Simulation summary

Ga5AlP4Sb2 in Pmm2
functional: DFT-r2SCAN
unit-cell parameter a: 4.014 Å
b-axis length: 12.06 Å
c-axis lattice parameter: 5.676 Å
crystal density: 4.489 g/cm³
mean distance to the closest neighbouring atom: 2.419 Å

PtTe in R-3m
functional: r2SCAN+rVV10
unit-cell parameter a: 3.961 Å
c-axis lattice parameter: 20.27 Å
crystal density: 11.68 g/cm³
mean distance to the closest neighbouring atom: 2.600 Å
observed: a = 3.963, c = 19.983 Å (ZrCl type, monoclinic structure described in idealised rhombohedral symmetry, hexagonal axes)

Fr6H2BrCl3 in Cm
functional: DFT-r2SCAN
unit-cell parameter a: 25.95 Å
b-axis length: 4.943 Å
c-axis lattice parameter: 8.566 Å
crystal density: 4.888 g/cm³
mean distance to the closest neighbouring atom: 3.454 Å
angle β between the conventional lattice vectors a and c: 109.3 deg

HfSSe in P3m1, at 8 GPa
functional: r2SCAN+D3(BJ)
unit-cell parameter a: 3.579 Å
c-axis lattice parameter: 22.23 Å
crystal density: 7.799 g/cm³
mean distance to the closest neighbouring atom: 2.549 Å
shortest S–neighbor distance in the first coordination shell: 2.497 Å
maximum distance from S to its first-shell neighbors: 2.511 Å